First-principles data

compound; space group; method; calculated least direct gap [eV]; calculated band gap with spin-orbit coupling [eV]; density [g/cm³]; energy above competing phases [meV/atom]
CaSnTe2; #123; HSE06+D3; 0.37; 0.10; 5.63; 8